{"formula": "ScGeSe", "sg": "P4/nmm", "case": "neutral V_Ge, 24-atom supercell, referenced to the pure elements", "xc": "PET-MAD-S 1.6 (machine-learned potential)", "ΔE_f [eV]": 0.87}
{"formula": "Bi2InSe4I", "sg": "C2/m", "case": "neutral Se_Bi, 24-atom supercell, referenced to the pure elements", "xc": "HSE06", "remark": "doubtful: it includes the strain energy of another functional's geometry", "ΔE_f [eV]": 2.45}
{"formula": "ordered In0.5Al0.5Sb", "sg": "R3m", "case": "neutral V_In (site 2 of 2), 32-atom supercell, referenced to the pure elements", "xc": "MACE-MPA-0 (machine-learned potential)", "ΔE_f [eV]": 1.08}
{"formula": "Ca4Au5Si3", "sg": "Cm", "case": "neutral Ca vacancy (next to 7 Au, 4 Ca and 5 Si), 36-atom cell, from the pure elements", "xc": "HSE06", "remark": "doubtful: it includes the strain energy of another functional's geometry", "ΔE_f [eV]": 2.76}
{"formula": "Rb2KMnF6", "sg": "I4/m", "case": "neutral V_Rb, 30-atom supercell, referenced to the pure elements", "xc": "r2SCAN", "ΔE_f [eV]": 3.89}
{"formula": "Pd5Au2Cu", "sg": "Pbam", "case": "neutral Cu vacancy, 32-atom cell, from the pure elements", "xc": "PBEsol", "ΔE_f [eV]": 1.44}
{"formula": "Zr4GaGeC2", "sg": "P-6m2", "case": "neutral V_C, 32-atom supercell, referenced to the pure elements", "xc": "PBEsol", "ΔE_f [eV]": 3.15}
{"formula": "SrMoNiP2", "sg": "I-4m2", "case": "neutral Ni_i, 25-atom supercell, referenced to the pure elements", "xc": "LDA", "remark": "doubtful: it includes the strain energy of another functional's geometry", "ΔE_f [eV]": 0.77}
{"formula": "Y5Ru4Ga", "sg": "P4/mmm", "case": "neutral Y vacancy (13-fold site), 40-atom cell, from the pure elements", "xc": "r2SCAN+SOC", "remark": "doubtful: it includes the strain energy of another functional's geometry", "ΔE_f [eV]": 3.38}
{"formula": "Sr3AsClBr2", "sg": "P4/mmm", "case": "neutral Cl_Br, 28-atom supercell, referenced to the pure elements", "xc": "HSE06", "remark": "doubtful: it includes the strain energy of another functional's geometry", "ΔE_f [eV]": -0.36}
{"formula": "Nb11W5", "sg": "Pm-3m", "case": "neutral V_Nb (next to 3 Nb and 5 W), 32-atom supercell, W-rich conditions", "xc": "r2SCAN+SOC", "remark": "doubtful: it includes the strain energy of another functional's geometry", "ΔE_f [eV]": 3.92}
{"formula": "Sc2Rh4Pt2B", "sg": "I4/mmm", "case": "neutral Rh_Pt, 36-atom supercell, referenced to the pure elements", "xc": "HSE06", "remark": "doubtful: it includes the strain energy of another functional's geometry", "ΔE_f [eV]": 0.48}
{"formula": "Pm2O3", "sg": "P-3m1", "case": "neutral V_O (6-fold site), 30-atom supercell, O-rich conditions", "xc": "PBEsol", "ΔE_f [eV]": 6.26}
{"formula": "NbRhPtPd", "sg": "I-4m2", "case": "neutral V_Rh, 32-atom supercell, referenced to the pure elements", "xc": "PET-OMat-S (machine-learned potential)", "ΔE_f [eV]": 1.96}
{"formula": "Ca2LaFeO6", "sg": "R-3", "case": "neutral La_Ca, 40-atom supercell, referenced to the pure elements", "xc": "LDA", "remark": "not the ground state; doubtful: it includes the strain energy of another functional's geometry", "ΔE_f [eV]": -2.52}
{"formula": "Ga7AlSe5S3", "sg": "P3m1", "case": "neutral V_S (site 2 of 3), 48-atom supercell, referenced to the pure elements", "xc": "rVV10", "ΔE_f [eV]": 3.15}